Compound  Space group  System  Functional  Result
C-type InP3O9  Cc  -  r2SCAN  energy spacing of the two uppermost valence bands 0.00 eV
NiZnP<sub>4</sub>O<sub>12</sub>  C2/c, monoclinic  -  HSE06  max abs(m) in Ni atomic spheres 1.75 μ_B
Al<sub>4</sub>Ag<sub>5</sub>  P-1, triclinic  -  r2SCAN  modulus of rigidity 45.1 GPa; elastic modulus 118 GPa; lateral contraction ratio ν 0.31; volumetric mass density 7.28 g/cc; bulk modulus (K) 106 GPa; elastic anisotropy (universal index) 0.29
Co<sub>4</sub>TaTi<sub>5</sub>  P4/mmm, tetragonal  -  r2SCAN  average volume of titanium atoms by Bader partitioning 10.3 Å^3; average volume of tantalum atoms by Bader partitioning 22.7 Å^3; average volume of cobalt atoms by Bader partitioning 17.0 Å^3
FeBaF<sub>5</sub>  P2<sub>1</sub>/c, monoclinic  -  r2SCAN+U  conduction-band density-of-states effective mass 27 mₑ; effective density of states in the conduction band at 300 K 3.6e+21 cm^-3; splitting between the lowest CB and the next like-spin CB 0.00 eV; absolute energy difference between the majority- and minority-spin conduction band edges 0.07 eV; effective mass (holes) 18 mₑ; hole density-of-states effective mass 9.2 mₑ
Ir<sub>3</sub>Rh  Pm-3m, cubic  -  r2SCAN  calculated band gap with SOC 0.00 eV
NiBiLa<sub>2</sub>O<sub>6</sub>  P2<sub>1</sub>/c, monoclinic  -  r2SCAN+U  Bi 6p orbital occupancy per atom 1.2; mean energy of the filled bismuth 6p states measured from the Fermi level -4.99 eV; Ni 3d orbital occupancy per atom 8.2; mean energy of the filled nickel 3d states measured from the Fermi level -3.44 eV; O 2p orbital occupancy per atom 4.9; mean energy of the filled oxygen 2p states measured from the Fermi level -3.21 eV
GaInPb<sub>2</sub>S<sub>5</sub>  Cmc2<sub>1</sub>, orthorhombic  -  r2SCAN  average volume of lead atoms by Bader partitioning 24.4 Å^3; average volume of indium atoms by Bader partitioning 15.2 Å^3; average volume of gallium atoms by Bader partitioning 12.3 Å^3; average volume of sulfur atoms by Bader partitioning 27.1 Å^3
Bi<sub>2</sub>Cu<sub>2</sub>Ba  P4/nmm, tetragonal  -  r2SCAN+rVV10  V/N 25.1 Å³/atom
Mg2Pd3In3  P63/mcm  -  r2SCAN  magnitude of the Pd quadrupole coupling constant 83.8 MHz; highest NQR transition frequency for Pd 22.6 MHz; electric field gradient V<sub>zz</sub> at In 13.6 ×10²¹ V/m²; EFG asymmetry parameter η at the In site 0.81; magnitude of the In quadrupole coupling constant 254 MHz; highest NQR transition frequency for In 40.1 MHz
TiAg<sub>2</sub>CaF<sub>8</sub>  P2/m, monoclinic  -  r2SCAN  calculated change in the smallest direct energy gap per unit volumetric strain 0.78 eV; bulk modulus (K) 18.9 GPa
Ca(SCN)<sub>2</sub>·4H<sub>2</sub>O  P3<sub>2</sub>21, trigonal  -  r2SCAN+rVV10  conduction-band density-of-states effective mass 0.81 mₑ; effective density of states in the conduction band at 300 K 1.8e+19 cm^-3; CB1–CB2 separation 0.32 eV; effective mass (holes) 19 mₑ; hole density-of-states effective mass 15 mₑ; hole effective density of states (Nv) at 300 K 1.5e+21 cm^-3
Li5Ni3Ti2O10  P-1  -  HSE06  max abs(m) in Ni atomic spheres 1.66 μ_B; max abs(m) in O atomic spheres 0.15 μ_B
C15 HfFe2  Fd-3m  -  r2SCAN  L* value 82; colour parameter a* -3; b* value 3; C* value in CIELAB color space 5
Rb3NpGe2O8  C2/m  237Np Mössbauer spectrum  r2SCAN  isomer shift at Np nuclei (NpAl<sub>2</sub> standard) -36 mm/s
ScOI  C2/m, monoclinic  -  r2SCAN+rVV10  Sc 3d orbital occupancy per atom 1.3; occupied Sc 3d band center relative to the valence band maximum -4.03 eV; O 2p orbital occupancy per atom 4.9; occupied O 2p band center relative to the valence band maximum -4.41 eV; I 5p orbital occupancy per atom 5.3; occupied I 5p band center relative to the valence band maximum -1.99 eV
Ni<sub>2</sub>Co  C2/c, monoclinic  -  r2SCAN  heat of formation 0.00 eV/atom
Pd<sub>7</sub>Ru  Fm-3m, cubic  -  r2SCAN  optical absorption per unit volume of a small spherical particle in water between 400 and 700 nm 12 μm²/μm³; optical absorption per unit volume of a small spherical particle in water between 700 and 1350 nm 2.3 μm²/μm³
In<sub>5</sub>CrHf  P4/mmm, tetragonal  -  r2SCAN  magnetic moment 0.00 Bohr magnetons per atom
In<sub>3</sub>TaZr<sub>4</sub>  I4/mmm, tetragonal  -  r2SCAN  450 nm reflectance 52 %; 550 nm reflectance 57 %; 633 nm reflectance 58 %; 650 nm reflectance 58 %
LaInPO  R-3m  -  r2SCAN  modulus of rigidity 45.2 GPa; elastic modulus 115 GPa; lateral contraction ratio ν 0.27; volumetric mass density 5.66 g/cc; bulk modulus (K) 81.7 GPa; elastic anisotropy (universal index) 0.19
NiCd<sub>2</sub>F<sub>6</sub>  P4<sub>2</sub>/mnm, tetragonal  -  HSE06  calculated minimum direct band gap 4.55 eV
Zr<sub>2</sub>HfCa<sub>3</sub>N<sub>6</sub>  C2/m, monoclinic  -  r2SCAN  energy spacing of the two uppermost valence bands 0.00 eV
SnMo5O8  P21/c  -  HSE06  calculated electronic band gap 0.52 eV